Sn<sub>2</sub>TiS<sub>3</sub>Se<sub>3</sub>, two-dimensional crystal
functional: GGA-PBE
enthalpy of formation: -0.59 eV/atom

Cs3Rb3Au2Ge8 (Pmm2)
functional: GGA-PBEsol
enthalpy of formation: -0.27 eV/atom